Simulation summary

- tetragonal (P42/nmc) HfO2 co-doped with 6.25 at.% Ca and 12.5 at.% Ta (cation basis), stress-free, one quasi-random Hf26Ta4Ca2O64 cell: r²SCAN+rVV10 (remark: the tetragonal cell is distorted, and is tetragonal only on average) effective CN of Ta 5.5, average first-shell bond length of Ta 1.976 Å, effective CN of Hf 6.3, average first-shell bond length of Hf 2.119 Å, effective CN of Ca 7.6, average first-shell bond length of Ca 2.350 Å